Simulation summary

- Ge4Bi3InTe10 (Pm), neutral Ge-on-Te antisite (site 10 of 10), 36-atom cell: HSEsol (remark: doubtful: the average over energy may be far from the value at the Fermi level itself, and can even change the other way) density of states within about 0.4 eV of the Fermi energy 0.220 states/eV per atom
- monoclinic VNbO4 (No. 15), neutral vacant vanadium site, 24 atoms/cell: DFT (r2SCAN) total spin magnetic moment of the cell 3 μ_B, highest spin magnetic moment among all atomic sites 0.837 μ_B